When orthorhombic Ge2Si11C in Imm2 (biaxial ε∥ = +1.6%, (100) plane) is calculated with PBEsol, the density of states within about 0.4 eV of the Fermi energy is 0.083 states/eV per atom, the E_strained − E_unstrained is 5.927 meV/atom and the avg. in-plane stress (+ = tension) is 3.108 GPa. We ran HSE12+SOC on rhombohedral Zn2SbTi3O8 in R-3m (biaxial ε∥ = +1%, (10-10) plane) and found that its density of states within about 0.4 eV of the Fermi energy is 0.160 states/eV per atom. We ran HSE06 on cubic HgAgCr4Se8 in F-43m and found that its density of states within about 0.4 eV of the Fermi energy is 0.225 states/eV per atom, its spin polarization ratio near the Fermi energy is 39.90 % and its maximum local spin moment is 3.164 μ_B. When trigonal GaHf6As2 in P3 is calculated with SOGGA, the density of states within about 0.4 eV of the Fermi energy is 0.411 states/eV per atom.